DFT-r2SCAN run on magnesium monoxide (space group Fm-3m), in shear on (001) along [110], other stresses relaxed (remark: on a k-mesh that may miss the band edges) finished: calculated band gap (at 17.5% shear strain) = 4.70 eV, calculated band gap (at 21% shear strain) = 4.46 eV, calculated band gap (at 24.5% shear strain) = 4.21 eV, calculated band gap (at 26.2% shear strain) = 4.10 eV, calculated band gap (at 28% shear strain) = 3.98 eV
DFT-r2SCAN run on SiO2 (space group P3121), α-quartz structure, in biaxial tension in (0001), equal strains in the plane, free along its normal (remark: on a k-mesh that may miss the band edges; past the peak, where the crystal may have given way; past the first instability in r2SCAN) finished: calculated band gap (at 40% biaxial strain) = 0.00 eV
DFT-HSE06 run on the Σ7 (321)[-111] symmetric tilt grain boundary in diamond-cubic Si (remark: from thin grains and few k-points, so it can be tenths of an eV off) finished: calculated band gap = 1.38 eV, highest occupied level relative to the bulk valence band maximum = -0.02 eV, lowest empty level relative to the bulk conduction band minimum = 0.22 eV
DFT-r2SCAN run on SiC (space group F-43m), cleavage on the (111) plane, cut between atomic planes 1.89 Å apart, with Si outermost on one side and C on the other (remark: on a k-mesh that may miss the band edges) finished: calculated band gap (at a rigid opening of 0.15 Å) = 1.57 eV, calculated band gap (at a rigid opening of 0.3 Å) = 1.27 eV, calculated band gap (at a rigid opening of 0.45 Å) = 0.98 eV, calculated band gap (at a rigid opening of 0.51 Å) = 0.88 eV, calculated band gap (at a rigid opening of 0.6 Å) = 0.76 eV, calculated band gap (at a rigid opening of 0.8 Å) = 0.55 eV
DFT-HSE06 run on Σ3 (55-1)_1/(117)_2 ATGB (rotation axis [1-10]) in diamond-cubic Ge (remark: from thin grains and few k-points, so it can be tenths of an eV off; the two grains' band edges are offset, which narrows the gap; may depend on the cell's size) finished: calculated band gap = 0.54 eV, highest occupied level relative to the bulk valence band maximum = -0.12 eV, lowest empty level relative to the bulk conduction band minimum = -0.21 eV
DFT-r2SCAN run on gallium monoarsenide (space group F-43m), in uniaxial strain normal to (111), lateral lattice held (remark: past the first instability in r2SCAN; on a coarse k-mesh that may miss the band edges) finished: band gap (at r2SCAN's highest stress) = 0.00 eV
HSE06 on r²SCAN geometries run on indium monophosphide (space group F-43m), in uniaxial strain normal to (111), lateral lattice held (remark: on a coarse k-mesh that may miss the band edges) finished: band gap (at r2SCAN's highest stress) = 0.30 eV
DFT-HSE06 run on Σ99 (771)[1-10] symmetric tilt grain boundary in diamond-cubic C (remark: from thin grains and few k-points, so it can be tenths of an eV off; a lower structure may exist) finished: calculated band gap = 4.60 eV, highest occupied level relative to the bulk valence band maximum = 0.00 eV, lowest empty level relative to the bulk conduction band minimum = -0.75 eV